Simulation summary

- gaseous CF3CF=CH2⁻, doublet, anion of: 2,3,3,3-tetrafluoropropene: ωB97X-D3(BJ) (remark: the ion is at best metastable) C-H bond length 1.087 Å, shortest C-C bond length 1.411 Å, longest C-C bond length 1.465 Å, shortest C-F bond length 1.358 Å, longest C-F bond length 1.419 Å
- gaseous TMDSO, name: 1,1,3,3-tetramethyldisiloxane: ωB97X-D3(BJ) C-H bond length 1.102 Å, shortest Si-C bond length 1.860 Å, longest Si-C bond length 1.865 Å, Si-H bond length 1.494 Å, Si-O bond length 1.645 Å